First-principles data

- ZnI2Cl (C2): r2SCANh, of the electrons alone, at long wavelengths refractive index anisotropy (Δn) 0.568, optical refractive index 1.932
- Zr3Lu4O12 (P-1): r2SCAN, of the electrons alone, at long wavelengths refractive index anisotropy (Δn) 0.054, optical refractive index 2.070
- WHfLi2N4 (Pc): r2SCAN, of the electrons alone, at long wavelengths refractive index anisotropy (Δn) 0.228, optical refractive index 2.500
- mercury(I) molybdate (Hg2MoO4) (P2/c): r2SCAN, of the electrons alone, at long wavelengths refractive index anisotropy (Δn) 0.681, optical refractive index 2.475
- 15R-zinc monosulfide (R3m): r2SCANh, of the electrons alone, at long wavelengths refractive index anisotropy (Δn) 0.017, optical refractive index 2.270 [measured: ZnS (phase not stated): refractive index 2.37 (bulk value); ZnS (wurtzite, P63mc): size of the birefringence 0.004 (single crystal, at 1400 nm)]
- strontium orthovanadate (Sr3V2O8) (R-3m): HSE06, of the electrons alone, at long wavelengths refractive index anisotropy (Δn) 0.018, optical refractive index 1.847
- BeMg4Si10O25 (Ccc2): r2SCAN, of the electrons alone, at long wavelengths refractive index anisotropy (Δn) 0.016, optical refractive index 1.505
- gadolinium metaborate (GdB3O6) (P-6c2): HSE06, on the structure from r2SCAN, of the electrons alone, at long wavelengths refractive index anisotropy (Δn) 0.019, optical refractive index 1.483
- GaBiO3 (R3c): r2SCAN, of the electrons alone, at long wavelengths refractive index anisotropy (Δn) 0.066, optical refractive index 2.348
- calcium dichloride (CaCl2) (Fm-3m): PBE0, of the electrons alone, at long wavelengths refractive index anisotropy (Δn) 0.000, optical refractive index 1.690 [measured: CaCl2 (Pnnm): refractive index 1.52 (at 589 nm, 298 K)]
- Ti2GaCuO6 (C2/m): r2SCAN, of the electrons alone, at long wavelengths refractive index anisotropy (Δn) 0.547, optical refractive index 2.229
- TiSi5O12 (C2): r2SCAN, of the electrons alone, at long wavelengths refractive index anisotropy (Δn) 0.045, optical refractive index 1.607
- ordered K0.25Na2.75AlF6 (P1): r2SCAN, of the electrons alone, at long wavelengths refractive index anisotropy (Δn) 0.001, optical refractive index 1.361
- rutile (titanium(IV) oxide): r2SCANh, of the electrons alone, at long wavelengths refractive index anisotropy (Δn) 0.215, optical refractive index 2.520 [measured: size of the birefringence 0.287 (rutile, mean value), refractive index 2.903 (rutile, at 589 nm, higher of two principal indices)]
- Cu2ZnSiTe4 (I-42m): HSE06+D3, of the electrons alone, at long wavelengths refractive index anisotropy (Δn) 0.088, optical refractive index 3.002
- Ba2Sr(BO3)2 (C2/c): r2SCAN0, of the electrons alone, at long wavelengths refractive index anisotropy (Δn) 0.108, optical refractive index 1.685
- Ti3Mg2O8 (C2/m): r2SCANh, of the electrons alone, at long wavelengths refractive index anisotropy (Δn) 0.347, optical refractive index 2.080
- Hf3Ca2O8 (C2/m): r2SCAN0, of the electrons alone, at long wavelengths refractive index anisotropy (Δn) 0.158, optical refractive index 1.814
- AlGaCdSiAs4 (Pc): r2SCANh, of the electrons alone, at long wavelengths refractive index anisotropy (Δn) 0.065, optical refractive index 3.099
- CsPaI6 (R-3m): r2SCAN, of the electrons alone, at long wavelengths refractive index anisotropy (Δn) 0.037, optical refractive index 2.038
- Sr2Br3F13 (P-1): PBE0, of the electrons alone, at long wavelengths refractive index anisotropy (Δn) 0.203, optical refractive index 1.435
- Na4CaC3N6 (Im-3m): r2SCAN, of the electrons alone, at long wavelengths refractive index anisotropy (Δn) 0.000, optical refractive index 1.737
- pyrochlore scandium pyrosilicate (Fd-3m): r2SCAN0, of the electrons alone, at long wavelengths refractive index anisotropy (Δn) 0.000, optical refractive index 1.922 [measured: Sc2Si2O7 (thortveitite, C2/m): refractive index 1.793 (single crystal, at 589 nm, middle principal value)]
- Be2MgAs2 (P-3m1): HSEsol, of the electrons alone, at long wavelengths refractive index anisotropy (Δn) 0.040, optical refractive index 3.074